At the DFT (PBEsol) level, a neutral Mn-on-vanadium antisite (Mn_V) (14-fold site) in V₃WMn₄ [No. 47] (32 atoms per supercell) shows an average DOS within approximately ±0.4 eV of the Fermi level of 0.693 states/eV per atom, a degree of spin polarisation around EF of 12.30 %, a total magnetic moment per cell of 3.505 Bohr magnetons and a largest single-site spin moment (m_max) of 2.582 Bohr magnetons.

At the r2SCAN meta-GGA level, MgAgP [No. 216] shows a formation energy per atom of -0.40 eV/atom.

According to DFT (PBEsol), K₂HfHF₅ [No. 38] has a me* of 1.66 m0.

At the HSE06 hybrid DFT level, Ge substituting for Au in L10 AuCu [P4/mmm] (1 in 16) (remark: doubtful: it relaxed to a cell whose proportions differ from the given one's by over 8%) shows an energy of substitution of 0.38 eV.

According to r2SCAN meta-GGA, Sc₅IrNi₄(1 1 0) surface [No. 123] (8.8-Å-thick slab) has an average nearest-neighbour interatomic distance of 2.606 angstrom, a separation of the film's two opposite outermost atomic planes of 6.946 angstrom and a closest atom–atom distance of 2.515 angstrom.

At the MGGAC level, Rb₂AgCl₇ [No. 12] shows a me* of 2.07 m0.

According to rev-vdW-DF2, Sr₂Pd₄ZnSi₃ [No. 115] has an average DOS within approximately ±0.4 eV of the Fermi level of 0.508 states/eV per atom.

At the HSE06 hybrid DFT level, Zn substituting for Cu in NaCu3V4O12 [Im-3] (1 in 6) shows an average DOS within approximately ±0.4 eV of the Fermi level of 0.174 states/eV per atom.